First-principles data

## rhombohedral V₂CrMnSi [R3m, No. 160]
r2SCAN meta-GGA results
B0: 133 GPa

## monoclinic Sn₄Sb [C2/m, No. 12]
r2SCAN meta-GGA results
enthalpy of formation: 0.1 eV per atom

## orthorhombic Li₂Zn₂PdO₄ [Immm, No. 71], temperature: 300
Boltzmann equation in PET-MAD, on a structure that the potential relaxed and DFT didn't results
directionally averaged lattice contribution to the thermal conductivity at 300 K (MLFF + BTE): 16.81 W/m·K
phonon thermal conductivity in the direction of highest conductivity at 300 K from Boltzmann transport calculations with an ML potential: 29.11 W/m·K
phonon thermal conductivity κph in the direction where it is lowest, from the Boltzmann equation with an ML potential at 300 K: 9.17 W/m·K
lattice thermal conductivity anisotropy ratio κ_max/κ_min at 300 K (BTE, machine-learned potential): 3.18
average lattice thermal conductivity without isotope scattering at 300 K from the Boltzmann transport equation with a machine-learned interatomic potential: 17.72 W/m·K
phonon ⟨Γ/ω⟩ at 300 K (MLIP, BTE): 1.83 %

## monoclinic WO3 [P21/c]
r²SCAN+U results
IR intensity of the strongest mode: 1947 km/mol per formula unit
volume-normalised total infrared band strength: 174.54 km/mol per Å³
ratio of strongest-line to total infrared intensity (I_max/I_tot): 21 %
highest zone-centre vibrational wavenumber excluding the longitudinal-optical (LO) shift: 1075 cm⁻¹

## pyrite-type platinum diphosphide [Pa3̄, No. 205], non-spin-polarized
r2SCAN meta-GGA results
B0: 192 GPa

## tetragonal ZnFeO₂ [P4₂/mmc, No. 131], temperature: 300
r²SCAN+U results
remark: without scattering by spins
maximum directional κL at 300 K from the r2SCAN+U phonon Boltzmann transport equation: 26.92 W/m·K
orientation-averaged κph at 300 K with all elements monoisotopic (Boltzmann transport, r2SCAN with a Hubbard U correction): 23.05 W/m·K
a-axis lattice thermal conductivity κ_lat at 300 K (r2SCAN+U, phonon BTE): 26.92 W/m·K
b-axis lattice thermal conductivity κl at T = 300 K from Boltzmann transport theory at the r²SCAN+U level: 26.92 W/m·K
κL along c at 300 K (r2SCAN+U, phonon BTE): 13.04 W/m·K

## Ti2TaGaH [P4/mmm], (111) surface
r2SCAN meta-GGA results
specific surface energy: 1.9 J/m^2

## hexagonal KSnSb [P6₃mc, No. 186], temperature: 600, bands: hse06, carriers: electrons, doping: 19
derived from AMSET without the carriers' screening of phonons (r²SCAN's bands fitted to HSE06's, with spin-orbit coupling), and from the phonons' Boltzmann equation (r²SCAN) results
maximum n-type thermoelectric figure of merit at 600 K (κL scaled from 300 K): 1.46

## α-arsenic telluride, temperature: 300
Boltzmann equation in r²SCAN+rVV10 results
BTE-calculated mean phonon thermal conductivity κph at 300 K using the r²SCAN functional: 1.26 W/m·K
lattice thermal conductivity along the least conductive direction at 300 K (BTE, r2SCAN): 0.56 W/m·K
max-to-min anisotropy ratio of the phonon thermal conductivity at 300 K from r²SCAN BTE calculations: 3.97
mean relative phonon linewidth at 300 K (BTE, r2SCAN): 2.86 %
ratio of coherence conductivity κc to total lattice thermal conductivity κL at 300 K (BTE with the r2SCAN functional): 10.84 %
measured: thermal conductivity = 2.5 W/(m K) (298 K)

## hexagonal Sc₄As₃Te(101̄2) surface [P6₃/mmc, No. 194]
r2SCAN meta-GGA results
specific surface energy: 1.1 J/m^2

## triclinic Be₂VN₃ [P1, No. 1]
r2SCAN meta-GGA results
crystal density: 3.55 g cm⁻³
energy above the convex hull of competing phases: 41 meV/atom
cohesive energy per atom: 5.51 eV per atom

## Ba4HfAs4 [P-43n]
r2SCAN meta-GGA results
net magnetic moment μ: 0.0 Bohr magnetons per atom

## orthorhombic BeIn₂SnAs₂P₂(131) surface [Fmm2, No. 42]
r2SCAN meta-GGA results
specific surface energy: 0.8 J/m^2

## monoclinic Cd₂GaAlSb₂Te₂ [Pm, No. 6], bands: hse06, direction: fastest, kelvin: 300, field: 100, length: 50, height: 0.6
ensemble Monte Carlo (on r²SCAN's valleys corrected by HSE06, with an input set by hand) results
remark: with an input chosen by hand
mean electron velocity over the first 50 nm of travel (E = 100 kV/cm): 5.06 10⁷ cm/s
MC-simulated electron mobility μn along the applied field: 3000 cm²/Vs

## rhombohedral Zr₇I₆Br₈ [R3, No. 146], temperature: 900, bands: hse06
Boltzmann transport with scattering in proportion to the density of states (r²SCAN's bands fitted to HSE06's, with spin-orbit coupling) results
thermopower of the undoped material at 900 K with DOS-proportional scattering: 352 μV/K

## cubic NiMn₃N₄ [Pm3̄m, No. 221]
r2SCAN meta-GGA results
crystal density: 6.49 g cm⁻³
energy above the convex hull of competing phases: 87 meV/atom
cohesive energy per atom: 4.54 eV per atom
electronic DOS g(EF): 0.28 per eV per atom